[r2SCAN] Sc5As4S (No. 87): lattice parameter a = 8.574 Å, cell parameter along the c axis = 5.431 Å, density = 4.629 g/cm3, average nearest-neighbor distance = 2.705 Å, smallest interatomic separation = 2.702 Å
[r2SCAN] Ta3S5 (P1): lattice parameter a = 5.794 Å, b-axis lattice constant = 7.133 Å, cell parameter along the c axis = 7.892 Å
[PBEsol] ordered Zr3In0.5Al0.5 (No. 200), vanadium atom occupying a Zr lattice site, site fraction 1/24: lattice parameter a = 5.502 Å, average of the 14 shortest interatomic distances from the doping site = 3.155 Å, change in cell volume per atom = -1.335 %
[HSE06] Tl2KBr3 (No. 12): lattice parameter a = 8.231 Å, b-axis lattice constant = 14.30 Å, cell parameter along the c axis = 4.756 Å
[r2SCAN] Zn3Cd3Se2Te4 (No. 156), Mn atom occupying a Zn lattice site (Mn_Zn) (site 2 of 3), site fraction 1/9: lattice parameter a = 4.373 Å, cell parameter along the c axis = 21.71 Å, average of the 4 shortest interatomic distances from the doping site = 2.727 Å, change in cell volume per atom = 0.613 %
[HSE06] Cu2CaO4 (No. 53), S atom occupying an O lattice site (S_O) (site 1 of 2), with 6.25% sulfur: lattice parameter a = 5.303 Å, b-axis lattice constant = 4.382 Å, cell parameter along the c axis = 7.897 Å, average of the 2 shortest interatomic distances from the doping site = 2.095 Å, change in cell volume per atom = 6.562 %
[HSE06] stannite SnZnCu2S4, W atom occupying a Sn lattice site (W_Sn), site fraction 1/5: lattice parameter a = 5.425 Å, cell parameter along the c axis = 10.89 Å, average of the 4 shortest interatomic distances from the doping site = 2.310 Å, change in cell volume per atom = -0.776 %
[r2SCAN] HfMg2O4 (No. 227): lattice parameter a = 8.582 Å
[r2SCAN] ZnCa3N (No. 221), O atom occupying a N lattice site (O_N), site fraction 1/8: lattice parameter a = 4.863 Å, average of the 6 shortest interatomic distances from the doping site = 2.465 Å, change in cell volume per atom = -0.390 %
[r2SCAN] ordered Sn0.0625Ge0.75Si0.1875 (No. 6): lattice parameter a = 6.961 Å, b-axis lattice constant = 4.017 Å, cell parameter along the c axis = 13.32 Å
[r2SCAN] Ti2LaKO6 (No. 44), Ba atom occupying a La lattice site (Ba_La), site fraction 1/4: lattice parameter a = 5.555 Å, b-axis lattice constant = 7.816 Å, cell parameter along the c axis = 5.574 Å, average of the 12 shortest interatomic distances from the doping site = 2.865 Å, change in cell volume per atom = 1.662 %
[r2SCAN] SnY3C (No. 166), S atom occupying a C lattice site (S_C), site fraction 1/7: lattice parameter a = 6.960 Å, cell parameter along the c axis = 8.524 Å, average of the 6 shortest interatomic distances from the doping site = 2.598 Å, change in cell volume per atom = 2.168 %
[HSE06] MgGeO3 ilmenite: lattice parameter a = 4.936 Å, cell parameter along the c axis = 13.74 Å, density = 4.981 g/cm3, average nearest-neighbor distance = 1.891 Å, Ge–neighbour distance averaged over the 6 closest atoms = 1.902 Å; vs experimental value: a = 4.94, c = 13.76 Å (hexagonal, single crystal), density = 4.97 g/cm³ (ilmenite)
[r2SCAN] MgCu2SiSe3Te (Cm), Sb substituting for Si, 1 in 4: lattice parameter a = 8.220 Å, b-axis lattice constant = 8.225 Å, cell parameter along the c axis = 7.018 Å, average of the 4 shortest interatomic distances from the doping site = 2.719 Å, change in cell volume per atom = 2.777 %
[r2SCAN] MgSiPAs (No. 24), Sb atom occupying an As lattice site (Sb_As), site fraction 1/10: lattice parameter a = 5.795 Å, b-axis lattice constant = 5.882 Å, cell parameter along the c axis = 10.49 Å, average of the 4 shortest interatomic distances from the doping site = 2.638 Å, change in cell volume per atom = 1.253 %
[r2SCAN] Pd12Y3La (No. 123): lattice parameter a = 4.123 Å, cell parameter along the c axis = 16.47 Å
[r2SCAN] Sc5Y3S8 (No. 166): lattice parameter a = 7.543 Å, cell parameter along the c axis = 18.54 Å
[r2SCAN] Sn3Ge4 (No. 166), As atom occupying a Ge lattice site (As_Ge) (site 2 of 4), site fraction 1/24: lattice parameter a = 4.301 Å, cell parameter along the c axis = 73.84 Å, average of the 4 shortest interatomic distances from the doping site = 2.703 Å, change in cell volume per atom = 0.702 %
[r2SCAN] HgAg2SiSe2Te2 (No. 5), Cu atom occupying a Hg lattice site (Cu_Hg), site fraction 1/4: lattice parameter a = 13.67 Å, b-axis lattice constant = 6.000 Å, cell parameter along the c axis = 5.985 Å, average of the 4 shortest interatomic distances from the doping site = 2.564 Å, change in cell volume per atom = -2.102 %
[r2SCAN] HfTaNb4N6 (P-6m2): lattice parameter a = 2.989 Å, cell parameter along the c axis = 16.73 Å
[r2SCAN] Al3PdCo2Zr3 (No. 157): lattice parameter a = 6.980 Å, cell parameter along the c axis = 3.476 Å
[HSE06] JBW-type SiO2, F atom occupying an O lattice site (F_O) (site 2 of 4), site fraction 1/24 (remark: doubtful: the cell's symmetry or starting geometry may have kept it from a lower structure): lattice parameter a = 5.254 Å, b-axis lattice constant = 7.498 Å, cell parameter along the c axis = 7.959 Å, average of the 2 shortest interatomic distances from the doping site = 1.854 Å, change in cell volume per atom = -1.298 %
[r2SCAN] GaAu2Y3 (No. 123): lattice parameter a = 3.579 Å, cell parameter along the c axis = 10.77 Å
[r2SCAN] AlYGe (No. 139): lattice parameter a = 4.117 Å, cell parameter along the c axis = 14.37 Å